{"compound": "fluorine-terminated m-ZrO₂(1̄11) with a F surface density of 18.0 nm⁻²", "system": "reaction Zr(C2H5)4* → Zr vacancy + Zr(C2H5)4(g) at a top Zr atom (originally bonded to 6 F; already out on the surface, 6.4 Å from its lattice site), restructured surface, 1.33 nm² supercell", "method": "ωB97M-V//r2SCAN+rVV10", "remark": "not checked against measurements; includes a rearrangement of the surface; the surface has many rebuilt forms, and lower ones may exist; the surface is metastable, as it has a lower form", "desorption energy of the etch product [eV]": 2.09}
{"compound": "amorphous-state AlF₃", "system": "reaction Al(CO)2* + 3 F* → Al vacancy + AlF3(CO)2(g) at a top Al atom (originally bonded to 5 F), 1.39 nm² surface cell", "method": "HSE06-D3(BJ)//r2SCAN+rVV10", "remark": "not checked against measurements; a state may be metastable; one site of one small amorphous model", "desorption energy of the etch product [eV]": 2.78}